Within r²SCAN, In2O3 (cubic, Ia-3) with a substitutional Ge content of 9.5×10²⁰/cm³ (3.12% of In lattice sites) (periodic array of neutral dopants, site beside 6 O, at the undoped r2SCAN lattice, a competing form, moved to the site beside 6 O, site symmetry 2) (remark: not checked against measurements) is found to have an energy relative to the preferred form with site symmetry -3 of 0.23 eV, a mean Ge nearest-neighbour bond length of 1.983 Å, a shortest bond length around Ge of 1.918 Å, a largest first-shell Ge–neighbor separation of 2.066 Å and a Ge off-center displacement of 0.00 Å.
Within r²SCAN, In2O3 (cubic, Ia-3) with a substitutional Si content of 9.5×10²⁰/cm³ (3.12% of In lattice sites) (periodic array of neutral dopants, site beside 6 O, at the undoped r2SCAN lattice, a competing form, moved to the site beside 6 O, site symmetry 2) (remark: not checked against measurements) is found to have an energy relative to the preferred form with site symmetry -3 of 0.14 eV, a mean Si nearest-neighbour bond length of 2.030 Å, a shortest bond length around Si of 1.692 Å, a largest first-shell Si–neighbor separation of 2.701 Å and a Si off-center displacement of 0.32 Å.
Within r²SCAN, Ge-substituted In2O3 (Ia-3, 6.25% of the In sublattice, dopant concentration 1.9×10²¹ cm⁻³) (periodic array of neutral dopants, site beside 6 O, at the undoped r2SCAN lattice, a competing form, moved to the site beside 6 O, site symmetry 2) (remark: not checked against measurements) is found to have an energy relative to the preferred form with site symmetry -3 of 0.23 eV, a mean Ge nearest-neighbour bond length of 1.988 Å, a shortest bond length around Ge of 1.912 Å, a largest first-shell Ge–neighbor separation of 2.105 Å and a Ge off-center displacement of 0.03 Å.